the transition state of the gas-phase abstraction Nb(CH3O)5 + O → Nb(CH3O)4(HCHO) + OH, triplet path by ωB97X-D3(BJ) → total spin population on the atoms of the first reactant 0.84